## Cu interstitial near the amorphous Al₂O₃/amorphous InGaZn₄O₇ interface, 1.8 Å into the amorphous Al2O3 from interface 1, bonded to 4 O at charge +3, bonded to 4 O at charge +1
HISS results
remark: one site in one model; shallow levels aren't counted
equilibrium trap charge state with EF at Ev of a-InGaZn₄O₇: 3 e
stable charge state with the Fermi level at the conduction band minimum of a-InGaZn₄O₇: 1 e

## Ag interstitial near the amorphous HfO₂/amorphous InGaZn₄O₇ interface, 3.7 Å into the amorphous InGaZn4O7 from interface 2, bonded to 4 O at charge +5, bonded to 3 O + 3 Zn at charge +1
r2SCAN results
remark: one site in one model; shallow levels aren't counted; includes a wider rearrangement of the stack; the defect moves or rebonds away from this site; its depth differs with its charge
equilibrium trap charge state with EF at Ev of a-InGaZn₄O₇: 4 e
stable charge state with the Fermi level at the conduction band minimum of a-InGaZn₄O₇: 1 e